First-principles data

Formula; Case; Functional; Remark; Reaction energy (final less initial state) [eV]
interfacial Ge dangling bond (Si₂Ge back-bonds) at SiO2 on unstrained Si0.5Ge0.5(001); 0.9 Å into the Si0.5Ge0.5 from interface 1, total charge 0, reaction: Ge• + HCl → Ge-Cl + H; RPBE; "one path at one site in one model; the released atom ends up bonded, not free; an end point may not be fully relaxed; the path dips below its start; the path dips below its end; the products have a lower arrangement; not checked against measurements"; -0.18
SiO2/GaN(1-100) interface with a nearby oxygen vacancy; 0.7 Å into the amorphous SiO2 from interface 1, total charge 0, reaction: the O vacancy + H2 → 2 H on its cations; HISS; "one path at one site in one model; an end point may not be fully relaxed; the path dips below its start; the end differs between HSE06 and r2SCAN; not checked against measurements"; 0.66
unsaturated bond on a Si atom bonded to three other Si atoms, close to the interface of HfO2 on Si(001); 0.6 Å into the Si from interface 1, the upper (001) face of Si against HfO2, total charge 0, reaction: Si-H + HF → Si-F + H2; HISS; "one path at one site in one model; an end point may not be fully relaxed; the path dips below its end; not checked against measurements"; -0.40
Al2SiO5/GaN(0001) interface with a nearby nitrogen vacancy; 0.8 Å into the GaN from interface 2, the N face, (000-1), of GaN against Al2SiO5, total charge +1, reaction: among the atoms of the N vacancy + H2, a step that breaks Ga-H and Si-H and forms Ga-H and Si-H; r2SCAN meta-GGA; "one path at one site in one model; not checked against measurements"; 0.00
regular Si-O bond near the a-Al2O3/a-SiO2 interface; 0.4 Å into the amorphous Al2O3 from interface 1, total charge 0, reaction: among the atoms of Si-O + a free H atom, a step that breaks Al-O, Al-O and Al-O and forms Al-O and O-H; HSE06 hybrid DFT; "one path at one site in one model; not checked against measurements"; 0.87
SiO2 on Si0.75Ge0.25(001) strained to Si; Si dangling bond (backed by two Si and one Ge, a model of the Pb1 centre) near the interface, 1.0 Å into the Si0.75Ge0.25 from interface 1, total charge 0, reaction: Si-F + H2O → Si-OH + HF; RPBE; "one path at one site in one model; not checked against measurements"; 0.33
unsaturated bond on a Ge atom bonded to three other Ge atoms, close to the interface of Al2O3 on Ge(001); 0.7 Å into the Ge from interface 1, the upper (001) face of Ge against Al2O3, total charge 0, reaction: Ge-H → H in one of that atom's back bonds; r2SCAN meta-GGA; "one path at one site in one model; not checked against measurements"; 0.51
an As dangling bond (backed by three Ga) near the interface of HfO2 on GaAs(110); 1.2 Å into the GaAs from interface 2, the lower (110) face of GaAs against HfO2, total charge 0, reaction: As• + NH3 → As-NH2 + H; r2SCAN meta-GGA; "one path at one site in one model; the released atom ends up bonded, not free; not checked against measurements"; 1.91
an O vacancy near the interface of Si4O5N2 on Si(001); 4.7 Å into the amorphous Si4O5N2 from interface 1, total charge 0, reaction: among the atoms of Si-Si + HF, a step that breaks F-H and forms Si-H and Si-F; r2SCAN+rVV10; "one path at one site in one model; the start is hardly a minimum; may include a change elsewhere in the stack; the reactants have a lower arrangement; the products have a lower arrangement; not checked against measurements"; -3.99